Calculated properties

DFT (r2SCAN) run on GaPtSi (No. 216), Pb dopant on a Si site, substituted fraction x = 1/8 finished: cell length a = 5.917 angstrom, mean distance between the dopant and its 4 nearest neighbours = 2.706 angstrom, volume change per atom = 3.708 %
DFT (LDA) run on MoTi2CrN4 (No. 156) (remark: doubtful: it includes the strain energy of another functional's geometry) finished: formation energy per atom = -1.4 eV/atom
r2SCAN+rVV10 run on YInZnS3 (Cmcm), neutral Y-on-Zn antisite, 36-atom cell finished: total spin moment per cell = 1 Bohr magnetons, largest atomic spin magnetic moment = 0.109 Bohr magnetons
DFT (PBEsol) run on Ti2FeCoSb2 (R3m), (11-20) surface, 6.2 Å film finished: electronic density of states near the Fermi level (within about 0.2 eV) = 0.689 states/eV per atom, near-E_F spin polarization = -23.97 %, largest atomic spin magnetic moment = 1.558 Bohr magnetons